First-principles data

Crystal, Space group, Theory, Formation energy per atom [eV atom⁻¹]
AlMn₂Ta, Fm-3m, MACE-MPA-0 (machine-learned potential), -0.3